First-principles data

According to HSE06 on r2SCAN geometries, an O atom (bonded to 1 In, 1 Ga and 1 Zn; 3.57 Å from the defect) at interstitial H (charge -1; as a hydroxyl; nearest metals Ga at 2.3 Å, Ga at 2.5 Å, Zn at 2.8 Å, In at 2.9 Å and In at 3.0 Å) in amorphous-phase InGaZnO<sub>4</sub> (remark: such values missed their lab check; a learned potential made the glass; it may ionize in a larger cell; metals trap two of the electrons, and in HSE06 such forms are almost never as stable as charge +1; includes a lasting rearrangement of the glass) has an electric quadrupole coupling constant C_Q of the O-17 nucleus of 4.60 MHz. According to HSE06 on r2SCAN geometries, an O atom (bonded to 2 In and 2 Zn; 3.71 Å from the defect) at interstitial H (charge +1; as a hydroxyl; nearest metals Ga at 2.3 Å, Ga at 2.5 Å, Zn at 2.7 Å, Ga at 3.3 Å and In at 3.3 Å) in non-crystalline In–Ga–Zn oxide with [In]:[Ga]:[Zn] = 2:1:2 (remark: such values missed their lab check; a learned potential made the glass; includes a lasting rearrangement of the glass) has an electric quadrupole coupling constant C_Q of the O-17 nucleus of -1.90 MHz. At the r2SCAN level, an O atom (bonded to 3 In and 1 Zn; 3.75 Å from the defect) at interstitial H (charge -1; as H on metal; nearest metals In at 1.8 Å, Zn at 1.8 Å, Ga at 2.8 Å, In at 2.9 Å and Zn at 3.0 Å) in amorphous In-Ga-Zn oxide (In:Ga:Zn = 4:2:3) (remark: such values missed their lab check; a learned potential made the glass; usually not the lowest form at this charge) shows an electric quadrupole coupling constant C_Q of the O-17 nucleus of -2.67 MHz and a η<sub>Q</sub> of 0.05. According to r2SCAN, an O atom (neighbours Ga at 1.82 Å (which has 4 O), Zn at 1.94 Å (3 O), Zn at 1.95 Å (5 O); 2.73 Å from the defect) at interstitial H (charge -1; as H on metal; nearest metals Zn at 1.6 Å, Ga at 1.8 Å, In at 3.0 Å, In at 3.2 Å and Zn at 3.3 Å) in non-crystalline In–Ga–Zn oxide with [In]:[Ga]:[Zn] = 2:1:1 (remark: such values missed their lab check; a learned potential made the glass; usually not the lowest form at this charge) has an electric quadrupole coupling constant C_Q of the O-17 nucleus of 5.53 MHz and a η<sub>Q</sub> of 0.13. At the HSE06 on r2SCAN geometries level, an O atom (bonded to 2 In and 2 Ga at 1.83 to 2.54 Å) in a-In-Ga-O (cation ratio In:Ga = 1:5) (non-defective cell, melt-quench realization 1) (remark: such values missed their lab check; a learned potential made the glass) shows an electric quadrupole coupling constant C_Q of the O-17 nucleus of -3.40 MHz.